Calculated properties

Calculations on BiMg2S (space group R-3m, No. 166) with r²SCAN yield a Bi quadrupolar coupling constant CQ (absolute value) of 504 MHz, a highest nuclear quadrupole resonance frequency of bismuth of 84.0 MHz, a S-site Vzz of -1.06 ×10²¹ V/m², a sulfur electric field gradient (EFG) asymmetry parameter of 0.00, a S quadrupolar coupling constant CQ (absolute value) of 1.79 MHz and a highest nuclear quadrupole resonance frequency of sulfur of 0.893 MHz.
Calculations on AlC2InMo4 (space group P-6m2, No. 187) with r²SCAN yield an Al quadrupolar coupling constant CQ (absolute value) of 14.0 MHz, a highest nuclear quadrupole resonance frequency of aluminum of 4.21 MHz and a C-site Vzz of -0.01 ×10²¹ V/m².
With r²SCAN, we obtain for BiMg4Pd (space group C2/c, No. 15) a Bi quadrupolar coupling constant CQ (absolute value) of 255 MHz and a highest nuclear quadrupole resonance frequency of bismuth of 41.0 MHz.
Calculations on AlCsS3 (space group Cc, No. 9) with r²SCAN+rVV10 yield an Al quadrupolar coupling constant CQ (absolute value) of 3.35 MHz and a highest nuclear quadrupole resonance frequency of aluminum of 0.920 MHz.
Calculations on C14H10N2O5Zn (space group P2/c, No. 13) with r²SCAN+rVV10 yield a Zn quadrupolar coupling constant CQ (absolute value) of 16.1 MHz and a highest nuclear quadrupole resonance frequency of zinc of 4.62 MHz.
Calculations on stannite Cu2Se4SiZn with r²SCAN yield a Zn quadrupolar coupling constant CQ (absolute value) of 7.60 MHz, a highest nuclear quadrupole resonance frequency of zinc of 2.28 MHz, a Si-site Vzz of 0.171 ×10²¹ V/m², a silicon electric field gradient (EFG) asymmetry parameter of 0.00, a Se-site Vzz of 24.2 ×10²¹ V/m² and a selenium electric field gradient (EFG) asymmetry parameter of 0.47.
With r²SCAN+rVV10, we obtain for BrI2Na3 (space group Immm, No. 71) a Br quadrupolar coupling constant CQ (absolute value) of 16.6 MHz and a highest nuclear quadrupole resonance frequency of bromine of 8.56 MHz.
With r²SCAN+U+rVV10, we obtain for Ni(UO2)2(AsO4)2·12H2O (space group P-1, No. 2) an As quadrupolar coupling constant CQ (absolute value) of 6.02 MHz and a highest nuclear quadrupole resonance frequency of arsenic of 3.10 MHz.
With r²SCAN, we obtain for MnNiSi (space group Pnma) a Ni quadrupolar coupling constant CQ (absolute value) of 3.74 MHz, a highest nuclear quadrupole resonance frequency of nickel of 1.97 MHz, a Si-site Vzz of 0.81 ×10²¹ V/m² and a silicon electric field gradient (EFG) asymmetry parameter of 0.09.
With r²SCAN+rVV10, we obtain for CH8GaN (space group C2/c, No. 15) a Ga quadrupolar coupling constant CQ (absolute value) of 63.1 MHz, a highest nuclear quadrupole resonance frequency of gallium of 31.6 MHz, a C-site Vzz of 3.30 ×10²¹ V/m² and a carbon electric field gradient (EFG) asymmetry parameter of 0.01.
Calculations on Cl10K4ORe2 (space group I4/mmm, No. 139) with r²SCAN+rVV10 yield an O quadrupolar coupling constant CQ (absolute value) of 2.55 MHz and a highest nuclear quadrupole resonance frequency of oxygen of 0.764 MHz.
Calculations on CuIrZr4 (space group I422, No. 97) with r²SCAN yield a Cu quadrupolar coupling constant CQ (absolute value) of 8.10 MHz and a highest nuclear quadrupole resonance frequency of copper of 4.05 MHz.
Calculations on Y2ZrNbN4 (space group P2/m) with r²SCAN yield a Nb quadrupolar coupling constant CQ (absolute value) of 13.9 MHz and a highest nuclear quadrupole resonance frequency of niobium of 2.17 MHz.
Calculations on HI3Ni (space group P-1, No. 2) with r²SCAN+U+rVV10 yield a H quadrupolar coupling constant CQ (absolute value) of 0.074 MHz and a highest nuclear quadrupole resonance frequency of hydrogen of 0.056 MHz.
With r²SCAN, we obtain for AuBaIn2 (space group Cmcm, No. 63) an In quadrupolar coupling constant CQ (absolute value) of 124 MHz and a highest nuclear quadrupole resonance frequency of indium of 20.1 MHz.
Calculations on InSbTi6 (space group Amm2, No. 38) with r²SCAN yield a Sb quadrupolar coupling constant CQ (absolute value) of 37.5 MHz and a highest nuclear quadrupole resonance frequency of antimony of 10.4 MHz.
Calculations on In4Mg2Ti (space group I4/mmm, No. 139) with r²SCAN yield a Ti quadrupolar coupling constant CQ (absolute value) of 2.33 MHz, a highest nuclear quadrupole resonance frequency of titanium of 0.500 MHz, an In-site Vzz of -14.0 ×10²¹ V/m², an indium electric field gradient (EFG) asymmetry parameter of 0.74, an In quadrupolar coupling constant CQ (absolute value) of 261 MHz and a highest nuclear quadrupole resonance frequency of indium of 41.5 MHz.
Calculations on B2Fe5GaTa2 (space group P4/mbm, No. 127) with r²SCAN yield a Ga quadrupolar coupling constant CQ (absolute value) of 6.86 MHz, a highest nuclear quadrupole resonance frequency of gallium of 3.56 MHz, a B-site Vzz of -0.27 ×10²¹ V/m², a boron electric field gradient (EFG) asymmetry parameter of 0.25, a B quadrupolar coupling constant CQ (absolute value) of 0.269 MHz and a highest nuclear quadrupole resonance frequency of boron of 0.136 MHz.
Calculations on AlBaPd2 (space group P63/mmc, No. 194) with r²SCAN yield a Pd quadrupolar coupling constant CQ (absolute value) of 121 MHz, a highest nuclear quadrupole resonance frequency of palladium of 36.4 MHz, an Al-site Vzz of 3.24 ×10²¹ V/m², an aluminum electric field gradient (EFG) asymmetry parameter of 0.00, an Al quadrupolar coupling constant CQ (absolute value) of 11.5 MHz and a highest nuclear quadrupole resonance frequency of aluminum of 3.44 MHz.
Calculations on AsCaClZn (space group R-3m, No. 166) with r²SCAN+rVV10 yield a Zn quadrupolar coupling constant CQ (absolute value) of 2.79 MHz, a highest nuclear quadrupole resonance frequency of zinc of 0.836 MHz, an As-site Vzz of -1.61 ×10²¹ V/m², an arsenic electric field gradient (EFG) asymmetry parameter of 0.00, an As quadrupolar coupling constant CQ (absolute value) of 12.1 MHz and a highest nuclear quadrupole resonance frequency of arsenic of 6.05 MHz.
With r²SCAN+rVV10, we obtain for AsLa5NSb2 (space group P4/mmm, No. 123) an As quadrupolar coupling constant CQ (absolute value) of 97.8 MHz, a highest nuclear quadrupole resonance frequency of arsenic of 48.9 MHz, a N-site Vzz of 6.26 ×10²¹ V/m², a nitrogen electric field gradient (EFG) asymmetry parameter of 0.00, a N quadrupolar coupling constant CQ (absolute value) of 3.09 MHz and a highest nuclear quadrupole resonance frequency of nitrogen of 2.32 MHz.
With r²SCAN, we obtain for BiRh4Sb3Sr2 (space group P-4m2, No. 115) a Bi quadrupolar coupling constant CQ (absolute value) of 471 MHz and a highest nuclear quadrupole resonance frequency of bismuth of 78.5 MHz.
With r²SCAN, we obtain for Al3La6Ni4RuSn (space group P-6m2, No. 187) an Al quadrupolar coupling constant CQ (absolute value) of 3.89 MHz, a highest nuclear quadrupole resonance frequency of aluminum of 1.15 MHz, a Sn-site Vzz of 10.7 ×10²¹ V/m² and a tin electric field gradient (EFG) asymmetry parameter of 0.00.
With r²SCAN+U+rVV10, we obtain for Cl4FeKRb (space group P21, No. 4) a K quadrupolar coupling constant CQ (absolute value) of 1.37 MHz, a highest nuclear quadrupole resonance frequency of potassium of 0.689 MHz, a Fe-site Vzz of 18.9 ×10²¹ V/m² and an iron electric field gradient (EFG) asymmetry parameter of 0.12.